First-principles data

* a-In2O3, In atom (neighbours O at 2.06, 2.10, 2.17, 2.20 and 2.44 Å; nearest metal In at 3.29 Å; 1.91 Å from the defect) at an O vacancy (charge +1; the missing O was bonded to 4 In; nearest metals In at 1.9 Å, In at 2.2 Å, In at 2.3 Å, In at 2.6 Å and In at 3.6 Å): HSE06 on r²SCAN geometries (remark: a learned potential made the glass; it may ionize in a larger cell; this form is never the stable one in HSE06) s-projected atomic spin population (PAW sphere) 0.029 electrons, p-electron spin moment of the atom within its PAW sphere 0.022 electrons, on-site d spin population (PAW sphere) 0.005 electrons
* a-InGaZnO4 (cooling rate 3 K/ps), Zn atom (neighbours O at 1.95, 2.03, 2.04, 2.09 and 2.30 Å; nearest metal Zn at 2.76 Å; 5.06 Å from the defect) at an O vacancy holding one H (charge 0; as H on metal; the missing O was bonded to 1 In, 1 Ga and 1 Zn; nearest metals Ga at 2.0 Å, In at 2.0 Å, Zn at 2.1 Å, Zn at 2.8 Å and Ga at 3.0 Å): HSE06 on r²SCAN geometries (remark: a learned potential made the glass; it may ionize in a larger cell; this form is never the stable one in HSE06) s-projected atomic spin population (PAW sphere) 0.006 electrons, p-electron spin moment of the atom within its PAW sphere 0.004 electrons, on-site d spin population (PAW sphere) 0.001 electrons
* amorphous In-Ga-Zn oxide (In:Ga:Zn = 4:1:1), In atom (neighbours O at 2.14, 2.14, 2.16, 2.22 and 2.25 Å; nearest metal In at 3.16 Å; 7.15 Å from the defect) at an O vacancy holding one H (charge 0; as H on metal; the missing O was bonded to 3 In and 1 Zn; nearest metals Zn at 1.6 Å, In at 2.1 Å, In at 2.2 Å, In at 3.6 Å and In at 3.6 Å): r²SCAN (remark: a learned potential made the glass; this form is never the stable one in HSE06) s-projected atomic spin population (PAW sphere) 0.002 electrons, p-electron spin moment of the atom within its PAW sphere 0.001 electrons, on-site d spin population (PAW sphere) 0.000 electrons
* amorphous In-Zn oxide (In:Zn = 5:1), O atom (neighbours Zn at 1.90 Å (which has 4 O), Zn at 2.03 Å (4 O), Zn at 2.05 Å (4 O), In at 2.23 Å (6 O); 2.38 Å from the defect) at interstitial H (charge 0; as H on metal; nearest metals Zn at 1.9 Å, Zn at 2.8 Å, Zn at 3.0 Å, In at 3.0 Å and In at 3.1 Å): HSE06 on r²SCAN geometries (remark: a learned potential made the glass; this form is never the stable one in HSE06) s-projected atomic spin population (PAW sphere) 0.006 electrons, p-electron spin moment of the atom within its PAW sphere 0.078 electrons
* amorphous In-Ga oxide (In:Ga = 3:1), O atom (neighbours Ga at 1.80 Å (which has 3 O), In at 2.20 Å (6 O), In at 2.22 Å (6 O); 2.91 Å from the defect) at an O vacancy (charge +1; the missing O was bonded to 1 In and 2 Ga; nearest metals Ga at 1.7 Å, In at 2.1 Å, Ga at 2.4 Å, Ga at 2.7 Å and Ga at 3.5 Å): r²SCAN (remark: a learned potential made the glass; this form is never the stable one in HSE06) s-projected atomic spin population (PAW sphere) 0.006 electrons, p-electron spin moment of the atom within its PAW sphere 0.106 electrons
* amorphous oxide of In and Zn in the atomic ratio 1:2, O atom (neighbours Zn at 1.88 Å (which has 3 O), Zn at 2.01 Å (5 O), Zn at 2.12 Å (4 O), In at 2.16 Å (5 O); 2.63 Å from the defect) at interstitial H (charge 0; as H on metal; nearest metals Zn at 1.7 Å, In at 2.2 Å, Zn at 2.3 Å, Zn at 2.7 Å and In at 3.2 Å): r²SCAN (remark: a learned potential made the glass; the structure isn't a minimum in HSE06; this form is never the stable one in HSE06) s-projected atomic spin population (PAW sphere) 0.002 electrons, p-electron spin moment of the atom within its PAW sphere 0.106 electrons
* amorphous In-Ga-Zn oxide (In:Ga:Zn = 1:3:6), Ga atom (neighbours O at 1.78, 1.85, 1.89 and 1.89 Å; nearest metal Zn at 3.06 Å; 3.43 Å from the defect) at an O vacancy holding one H (charge 0; as H on metal; the missing O was bonded to 2 Ga and 2 Zn; nearest metals Zn at 1.8 Å, Zn at 2.2 Å, Ga at 2.7 Å, Ga at 3.1 Å and Ga at 3.4 Å): HSE06 on r²SCAN geometries (remark: a learned potential made the glass; this form is never the stable one in HSE06) s-projected atomic spin population (PAW sphere) 0.002 electrons, p-electron spin moment of the atom within its PAW sphere 0.002 electrons, on-site d spin population (PAW sphere) 0.001 electrons
* amorphous oxide of In and Ga in the atomic ratio 1:5, O atom (neighbours Ga at 1.87 Å (which has 3 O), Ga at 1.92 Å (4 O), In at 2.19 Å (5 O); 2.37 Å from the defect) at an O vacancy (charge +1; the missing O was bonded to 1 In and 3 Ga; nearest metals Ga at 1.9 Å, Ga at 2.2 Å, Ga at 2.3 Å, In at 2.5 Å and Ga at 3.4 Å): HSE06 on r²SCAN geometries (remark: a learned potential made the glass; this form is never the stable one in HSE06) s-projected atomic spin population (PAW sphere) 0.009 electrons, p-electron spin moment of the atom within its PAW sphere 0.043 electrons
* amorphous In-Zn oxide (In:Zn = 1:5), In atom (neighbours O at 2.04, 2.08, 2.12 and 2.13 Å; nearest metal Zn at 3.07 Å; 2.02 Å from the defect) at an O vacancy (charge +1; the missing O was bonded to 3 In; nearest metals In at 2.0 Å, In at 2.0 Å, In at 2.2 Å, Zn at 3.2 Å and Zn at 3.2 Å): HSE06 on r²SCAN geometries (remark: a learned potential made the glass; it may ionize in a larger cell; this form is never the stable one in HSE06) s-projected atomic spin population (PAW sphere) 0.007 electrons, p-electron spin moment of the atom within its PAW sphere 0.004 electrons, on-site d spin population (PAW sphere) 0.004 electrons
* amorphous oxide of Ga and Zn in the atomic ratio 1:5, Zn atom (neighbours O at 1.94, 1.96 and 1.99 Å; H at 1.75 Å; nearest metal Zn at 2.77 Å; 1.75 Å from the defect) at interstitial H (charge 0; as H on metal; nearest metals Zn at 1.7 Å, Zn at 1.7 Å, Zn at 2.4 Å, Ga at 3.0 Å and Ga at 3.3 Å): r²SCAN (remark: a learned potential made the glass; this form is never the stable one in HSE06) s-projected atomic spin population (PAW sphere) -0.002 electrons, p-electron spin moment of the atom within its PAW sphere 0.017 electrons, on-site d spin population (PAW sphere) 0.041 electrons
* amorphous indium gallium zinc oxide with an atomic ratio of In:Ga:Zn = 3:1:2, Zn atom (neighbours O at 1.93, 1.99, 2.02 and 2.10 Å; H at 1.90 Å; nearest metal Zn at 2.89 Å; 1.9 Å from the defect) at interstitial H (charge 0; as H on metal; nearest metals Zn at 1.7 Å, Zn at 1.9 Å, In at 2.7 Å, Ga at 3.1 Å and In at 3.3 Å): LAK on r²SCAN geometries (remark: a learned potential made the glass; the structure isn't a minimum in HSE06; this form is never the stable one in HSE06) s-projected atomic spin population (PAW sphere) -0.009 electrons, p-electron spin moment of the atom within its PAW sphere -0.001 electrons, on-site d spin population (PAW sphere) 0.041 electrons
* amorphous oxide of In and Ga in the atomic ratio 2:1, In atom (neighbours O at 2.08, 2.12, 2.13, 2.27, 2.34 and 2.38 Å; H at 2.12 Å; nearest metal Ga at 3.07 Å; 2.12 Å from the defect) at interstitial H (charge 0; as H on metal; nearest metals In at 2.1 Å, Ga at 2.7 Å, In at 2.8 Å, In at 3.2 Å and Ga at 3.2 Å): LAK on r²SCAN geometries (remark: a learned potential made the glass; the structure isn't a minimum in HSE06; this form is never the stable one in HSE06) s-projected atomic spin population (PAW sphere) -0.007 electrons, p-electron spin moment of the atom within its PAW sphere 0.000 electrons, on-site d spin population (PAW sphere) 0.009 electrons
* amorphous indium gallium zinc oxide with an atomic ratio of In:Ga:Zn = 4:2:3, O atom (neighbours In at 2.12 Å (which has 6 O), In at 2.15 Å (4 O), In at 2.16 Å (5 O), In at 2.27 Å (6 O); 2.86 Å from the defect) at an O vacancy (charge +1; the missing O was bonded to 2 In and 1 Zn; nearest metals In at 2.0 Å, Zn at 2.1 Å, In at 2.2 Å, Ga at 3.5 Å and In at 3.5 Å): r²SCAN (remark: a learned potential made the glass; it may ionize in a larger cell; this form is never the stable one in HSE06) s-projected atomic spin population (PAW sphere) 0.006 electrons, p-electron spin moment of the atom within its PAW sphere 0.031 electrons
* amorphous indium gallium zinc oxide with an atomic ratio of In:Ga:Zn = 1:1:2, Ga atom (neighbours O at 1.83, 1.85, 1.86 and 1.94 Å; nearest metal Zn at 2.87 Å; 4.58 Å from the defect) at an O vacancy (charge +1; the missing O was bonded to 1 In, 1 Ga and 2 Zn; nearest metals Zn at 1.8 Å, Ga at 1.9 Å, In at 2.2 Å, Zn at 2.4 Å and In at 3.4 Å): r²SCAN (remark: a learned potential made the glass; it may ionize in a larger cell; this form is never the stable one in HSE06) s-projected atomic spin population (PAW sphere) 0.006 electrons, p-electron spin moment of the atom within its PAW sphere 0.004 electrons, on-site d spin population (PAW sphere) 0.000 electrons
* a-Ga2O3, Ga atom (neighbours O at 1.85, 1.86, 1.89 and 1.89 Å; nearest metal Ga at 2.95 Å; 2.96 Å from the defect) at interstitial H (charge 0; as H on metal; nearest metals Ga at 1.8 Å, Ga at 1.9 Å, Ga at 2.4 Å, Ga at 2.9 Å and Ga at 3.0 Å): LAK on r²SCAN geometries (remark: a learned potential made the glass; the structure isn't a minimum in HSE06; this form is never the stable one in HSE06) s-projected atomic spin population (PAW sphere) 0.001 electrons, p-electron spin moment of the atom within its PAW sphere 0.002 electrons, on-site d spin population (PAW sphere) 0.003 electrons
* amorphous In-Ga oxide (In:Ga = 1:1), H atom (neighbours Ga at 1.58 Å (which has 3 O), In at 2.29 Å (5 O); nearest O at 2.75 and 2.84 Å) at an O vacancy holding one H (charge 0; as H on metal; the missing O was bonded to 2 In and 1 Ga; nearest metals Ga at 1.8 Å, In at 2.3 Å, In at 2.6 Å, In at 3.7 Å and In at 3.7 Å): LAK on r²SCAN geometries (remark: a learned potential made the glass; it may ionize in a larger cell; this form is never the stable one in HSE06) s-projected atomic spin population (PAW sphere) 0.004 electrons
* amorphous In-Ga-Zn oxide (In:Ga:Zn = 3:2:1), Zn atom (neighbours O at 1.92, 2.00, 2.01 and 2.05 Å; nearest metal Ga at 2.99 Å; 2.05 Å from the defect) at an O vacancy holding one H (charge 0; as H on metal; the missing O was bonded to 1 Ga and 3 Zn; nearest metals Zn at 1.7 Å, Ga at 1.8 Å, Zn at 2.0 Å, In at 3.2 Å and Ga at 3.5 Å): HSE06 on r²SCAN geometries (remark: a learned potential made the glass; this form is never the stable one in HSE06) s-projected atomic spin population (PAW sphere) -0.002 electrons, p-electron spin moment of the atom within its PAW sphere -0.001 electrons, on-site d spin population (PAW sphere) 0.005 electrons
* amorphous In-Zn oxide (In:Zn = 1:3), O atom (neighbours Zn at 1.99 Å (which has 4 O), Zn at 2.06 Å (5 O), In at 2.12 Å (5 O), In at 2.18 Å (4 O); 3.13 Å from the defect) at an O vacancy (charge +1; the missing O was bonded to 1 In and 3 Zn; nearest metals In at 1.9 Å, Zn at 2.2 Å, Zn at 2.5 Å, Zn at 2.5 Å and In at 3.3 Å): r²SCAN (remark: a learned potential made the glass; it may ionize in a larger cell; this form is never the stable one in HSE06) s-projected atomic spin population (PAW sphere) 0.008 electrons, p-electron spin moment of the atom within its PAW sphere 0.041 electrons
* amorphous indium gallium zinc oxide with an atomic ratio of In:Ga:Zn = 1:2:1, O atom (neighbours Ga at 1.86 Å (which has 4 O), Ga at 1.94 Å (5 O), Zn at 1.96 Å (4 O); 3.16 Å from the defect) at an O vacancy (charge +1; the missing O was bonded to 3 Ga; nearest metals Ga at 1.7 Å, Ga at 1.9 Å, Ga at 2.6 Å, Ga at 3.4 Å and Zn at 3.4 Å): r²SCAN (remark: a learned potential made the glass; this form is never the stable one in HSE06) s-projected atomic spin population (PAW sphere) 0.004 electrons, p-electron spin moment of the atom within its PAW sphere 0.062 electrons
* amorphous oxide of Ga and Zn in the atomic ratio 1:2, Zn atom (neighbours O at 1.87, 1.94 and 1.95 Å; nearest metal Zn at 2.98 Å; 2.09 Å from the defect) at an O vacancy (charge +1; the missing O was bonded to 1 Ga and 3 Zn; nearest metals Ga at 2.0 Å, Zn at 2.1 Å, Zn at 2.3 Å, Zn at 2.4 Å and Zn at 3.5 Å): r²SCAN (remark: a learned potential made the glass; this form is never the stable one in HSE06) s-projected atomic spin population (PAW sphere) 0.009 electrons, p-electron spin moment of the atom within its PAW sphere 0.014 electrons, on-site d spin population (PAW sphere) 0.011 electrons
* amorphous oxide of In and Zn in the atomic ratio 1:1, Zn atom (neighbours O at 1.95, 1.99, 2.04 and 2.09 Å; nearest metal Zn at 2.80 Å; 2.08 Å from the defect) at an O vacancy (charge +1; the missing O was bonded to 2 In and 1 Zn; nearest metals In at 2.0 Å, Zn at 2.1 Å, In at 2.2 Å, In at 3.1 Å and In at 3.3 Å): HSE06 on r²SCAN geometries (remark: a learned potential made the glass; it may ionize in a larger cell; this form is never the stable one in HSE06) s-projected atomic spin population (PAW sphere) 0.004 electrons, p-electron spin moment of the atom within its PAW sphere 0.007 electrons, on-site d spin population (PAW sphere) 0.005 electrons
* amorphous indium gallium zinc oxide with an atomic ratio of In:Ga:Zn = 2:1:2, O atom (neighbours Ga at 1.86 Å (which has 4 O), Zn at 1.94 Å (3 O), Zn at 2.05 Å (4 O), Zn at 2.06 Å (4 O); 2.91 Å from the defect) at an O vacancy (charge +1; the missing O was bonded to 2 In and 2 Zn; nearest metals Zn at 1.8 Å, Zn at 1.9 Å, In at 2.2 Å, In at 2.6 Å and Ga at 3.3 Å): LAK on r²SCAN geometries (remark: a learned potential made the glass; it may ionize in a larger cell; this form is never the stable one in HSE06) s-projected atomic spin population (PAW sphere) 0.007 electrons, p-electron spin moment of the atom within its PAW sphere 0.049 electrons
* amorphous In-Ga-Zn oxide (In:Ga:Zn = 1:4:1), In atom (neighbours O at 2.03, 2.05, 2.08, 2.34 and 2.42 Å; nearest metal Ga at 3.02 Å; 4.96 Å from the defect) at an O vacancy (charge +1; the missing O was bonded to 1 Ga and 2 Zn; nearest metals Ga at 1.8 Å, Zn at 2.0 Å, Zn at 2.3 Å, Ga at 3.2 Å and Ga at 3.5 Å): r²SCAN (remark: a learned potential made the glass; this form is never the stable one in HSE06) s-projected atomic spin population (PAW sphere) 0.005 electrons, p-electron spin moment of the atom within its PAW sphere 0.003 electrons, on-site d spin population (PAW sphere) 0.001 electrons
* amorphous In-Ga-Zn oxide (In:Ga:Zn = 1:3:2), In atom (neighbours O at 2.07, 2.07, 2.12, 2.18 and 2.21 Å; nearest metal Zn at 3.03 Å; 4.06 Å from the defect) at an O vacancy (charge +1; the missing O was bonded to 2 In, 1 Ga and 1 Zn; nearest metals In at 1.7 Å, Ga at 1.8 Å, Zn at 2.6 Å, In at 2.6 Å and Ga at 3.7 Å): LAK on r²SCAN geometries (remark: a learned potential made the glass; this form is never the stable one in HSE06) s-projected atomic spin population (PAW sphere) -0.001 electrons, p-electron spin moment of the atom within its PAW sphere -0.002 electrons, on-site d spin population (PAW sphere) 0.001 electrons